Compound  Space group  Case  Theory  Mean isomer shift δ with respect to metallic ruthenium [mm/s]
rhombohedral Ru₄Zr₃Y  R3̄m, rhombohedral  99Ru Mössbauer spectrum  r2SCAN  -0.08
rhombohedral Ru₄YLa  R3m, rhombohedral  99Ru Mössbauer spectrum  r2SCAN  0.13
Hf4Ru7Si6  Im-3m  99Ru Mössbauer spectrum  r2SCAN  -0.18
tetragonal Ru₃W  I4/mmm, tetragonal  99Ru Mössbauer spectrum  r2SCAN  0.04
Sc3Nb3Ru10B4  Amm2  99Ru Mössbauer spectrum  r2SCAN  -0.13
orthorhombic AlGa₅Ru₆  Cmmm, orthorhombic  99Ru Mössbauer spectrum  r2SCAN  -0.55
orthorhombic GaRu₅Mg₂B₂  Pmc2₁, orthorhombic  99Ru Mössbauer spectrum  r2SCAN  -0.31
monoclinic ordered RuSb₁.₅P₀.₅  Pm, monoclinic  99Ru Mössbauer spectrum  r2SCAN  -0.47
orthorhombic Ru₆CrV₅  Cmmm, orthorhombic  99Ru Mössbauer spectrum  r2SCAN  0.06
orthorhombic Ru₆TaY₅  Immm, orthorhombic  99Ru Mössbauer spectrum  r2SCAN  -0.16
tetragonal Ru₅Nb₄Sc  P4/mmm, tetragonal  99Ru Mössbauer spectrum  r2SCAN  0.01
Ca4Ru2O9  P21/c  99Ru Mössbauer spectrum  r2SCAN  0.06